Within r2SCAN, K2OsO2Cl4 (space group #139) is found to have a field gradient Vzz (Os) of -70.9 ×10²¹ V/m² and a field gradient's asymmetry (Os) of 0.00.

NaHgNpBr6 (space group #149) was studied in r2SCAN+U, where its quadrupole coupling size (Hg) equals 9.54 MHz and its highest NQR line (Hg) equals 5.11 MHz.

The 193Ir nuclear gamma resonance (NGR) spectrum of SrInIrO6 (space group #163) was studied in r2SCAN, where its quadrupole splitting (Ir) equals 0.84 mm/s, its field gradient Vzz (Ir) equals 5.44 ×10²¹ V/m² and its field gradient's asymmetry (Ir) equals 0.00.

VPd5Cu2 (space group #139) was studied in r2SCAN, where its quadrupole coupling size (Cu) equals 1.70 MHz and its highest NQR line (Cu) equals 0.866 MHz.

Within r2SCAN, amorphous CaO/single-layer MoSe2 (remark: a learned potential made the glass; this method failed its lab check) is found to have an insulator density of 2.974 g/cm³ and an insulator's optical permittivity of 3.377.

Within r2SCAN, amorphous Fe84B16 (remark: a learned potential made the glass) is found to have a Young's modulus of 141.633 GPa.

Fe on the Ti site in BaTi2O5 (space group #62) (growth environment most conducive to this defect, lattice site 4c (0.27, 0.25, 0.9)) was studied in r2SCAN with HSE06 band edges, where its formation energy with Fermi level at valence band top (charge +1) equals -0.77 eV.

Within r2SCAN+SOC, HfS2 (space group P63/mmc) (remark: The undoped crystal's own electrons and holes change the coefficient by 10 μV/K or more up to 10¹⁸ per cm³ at 900 K, and the second set's often at heavier doping and lower temperature too. Those values hang on the gap, and on giving electrons and holes the same relaxation time. r2SCAN usually makes a gap too narrow. HSE06 gives these bands a gap of 1.82 eV) is found to have a undoped Seebeck coefficient with scattering by density of states (600 K) of -558 μV/K.

Within PBEsol, Mn3Si (space group #225) is found to have a plasma energy (carriers by spin, minority) of 1.0 eV and a states at Fermi level (carriers by spin, minority) of 0.093 per eV per atom.

Within r2SCAN+SOC, FeScF6 (space group #225) is found to have an orbital moments (spins along [1 1 −1], Fe) of 0.010 μB and an orbital moments (spins along [1 −1 0], Fe) of 0.010 μB.

Within r2SCAN+rVV10, CdIn4As4Se (space group #160) is found to have a rms displacement at 298 K (Cd, c) of 0.130 Å, a rms displacement at 298 K (Cd, perpendicular to c) of 0.148 Å, a rms displacement at 298 K (In, c) of 0.121 Å, a rms displacement at 298 K (In, perpendicular to c) of 0.118 Å, a rms displacement at 298 K (As, c) of 0.113 Å and a rms displacement at 298 K (As, perpendicular to c) of 0.112 Å.

BiAuS2 (space group P2/c) was studied in r2SCAN+rVV10, where its quadrupole coupling size (Au) equals 649 MHz and its highest NQR line (Au) equals 326 MHz.

Within r2SCAN+rVV10, HgBeTe2 (space group Pna21) is found to have a field gradient Vzz (Hg) of 3.84 ×10²¹ V/m², a field gradient's asymmetry (Hg) of 0.57, a quadrupole coupling size (Hg) of 35.9 MHz and a highest NQR line (Hg) of 18.9 MHz.

ScHfIrAu (space group #99) was studied in r2SCAN, where its field gradient Vzz (Hf) equals 2.81 ×10²¹ V/m².

BaAlF6 (space group #166) was studied in r2SCAN, where its spin wave stiffness equals 312 meV Å² and its exchange stiffness equals 1.2 pJ/m.

Within r2SCAN+U, a random solid solution of NixMg1−xTiO3 (x = 0.125) (space group #148) is found to have a net spin moment of 0.00 μB/atom.

Within r2SCAN+SOC, Na2ZnMn2O6 (space group #12) is found to have an orbital moments (spins along [103], Mn) of -0.014 μB and an orbital moments (spins along b, Mn) of -0.012 μB.

LaAuSb2 (space group P4/nmm) was studied in MS2, where its bulk modulus equals 73 GPa.

MnCu4Zn3 (space group R-3m) was studied in r2SCAN+SOC, where its orbital moments (spins along c, Mn) equals 0.010 μB and its orbital moments (spins along a, Mn) equals 0.011 μB.

In(TeO3)F (space group #14) was studied in r2SCAN+rVV10 and r2SCAN, where its electron polaron mass equals 2.8 m_e.

Holes in BaAuSb (space group #194) was studied in r2SCAN+SOC (remark: The undoped crystal's own electrons and holes change the coefficient by 10 μV/K or more up to 10²⁰ per cm³ at 300 K, up to 10²⁰ at 600 K and up to 10²⁰ at 900 K, and the second set's often at heavier doping and lower temperature too. Those values, of which some even have their sign reversed, hang on the overlap, and on giving electrons and holes the same relaxation time. r2SCAN can close a real gap), where its Seebeck coefficient at 300 K (doping 1e+20 per cm³) equals 13 μV/K.

Within r2SCAN, ZnIrTaO6 (space group #102) is found to have a quadrupole coupling size (Ir) of 448 MHz, a highest NQR line (Ir) of 225 MHz and a field gradient's asymmetry (Ta) of 0.56.

Within r2SCAN with HSE06 band edges, La on the Ba site in Ba3Te2O9 (space group #194) (2c site (1/3, 2/3, 0.25), most favorable growth conditions for the defect) is found to have a formation energy with Fermi level at valence band top (charge +1) of -1.88 eV and a formation energy with Fermi level at valence band top (charge -1) of 5.29 eV.

Y6WBi2 (space group #189) was studied in r2SCAN, where its mean spins by Hirshfeld partitioning (W) equals 0.51 μB.